First-principles data

Calculations on InAl$_2$AsSb$_2$(100) surface [I$\bar{4}$m2, No. 119] (8.6 Å film) with PBEsol+D3(BJ) yield a computed direct band gap of 0.699 eV.

Calculations on a sheet of PbSnS$_2$ [P2$_1$/m, No. 11] (1 layer) with LDA yield a computed direct band gap of 1.385 eV.